compound	method	remark	vacancy-mediated migration barrier of substitutional Ir on Ru sites along [1-210], as an Ir–vacancy pair [eV]	vacancy-mediated migration barrier of substitutional Ir on Ru sites along [10-1-1], as an Ir–vacancy pair [eV]
Ir diffusion along the [1-210] symmetric tilt boundary with a (10-12) boundary plane in hcp Ru	DFT-PBEsol	the same calculation in r2SCAN missed its lab check	2.39	2.87